Calculated properties

DFT (r2SCAN) gives the (114) surface plane of orthorhombic Hf2Zr3In3 intermetallic [Immm] an electron work function of 4.17 eV.
DFT (r2SCAN) predicts that a (10-12)-oriented hexagonal tantalum gallium carbide Ta4GaC3 surface [P6_3/mmc] has an electron work function of 3.81 eV.
DFT (r2SCAN) predicts that the (10-10) surface plane of rhombohedral Ca2Au17 intermetallic [R-3m] has an electron work function of 4.72 eV.
DFT (r2SCAN) gives a (110)-oriented orthorhombic holmium vanadium boride HoVB4 surface [Pbam] an electron work function of 3.75 eV.
DFT (r2SCAN) predicts that a (111)-oriented cubic vanadium cobalt boride V3Co20B6 surface [Fm-3m] has an electron work function of 4.62 eV.
DFT-PBEsol gives the (221) surface of Nb4CoSi [P4/mcc] (no spin) an electron work function of 4.19 eV.
DFT (r2SCAN) gives the (310) surface of Ni5Ir [C2/m] an electron work function of 5.03 eV.
DFT (r2SCAN) predicts that the (101) surface plane of orthorhombic Sc2Au intermetallic [Pnma] has an electron work function of 3.58 eV.